First-principles data

r2SCAN gives GaLiPtZr [No. 216] (+4.5% biaxial strain in (001), no Poisson relaxation) an average nearest-neighbour interatomic distance of 2.814 Å, a d_min(Zr–first shell) of 2.814 Å and a maximum distance from Zr to its first-shell neighbors of 2.814 Å.
r2SCAN gives F6NbZr [No. 225] (remark: doubtful) an average nearest-neighbour interatomic distance of 2.068 Å and an average of the 6 shortest interatomic distances from the Zr site of 2.065 Å.
r2SCAN predicts that HfReSi [No. 189] (same cell size and shape as TaReSi) has an average nearest-neighbour interatomic distance of 2.524 Å and an average of the 11 shortest interatomic distances from the Hf site of 2.792 Å.
r2SCAN gives HfYZn4 [No. 123] (same cell size and shape as YHfCu4) an average nearest-neighbour interatomic distance of 2.689 Å and a mean first-shell distance ⟨R⟩ for the Zn site of 2.752 Å.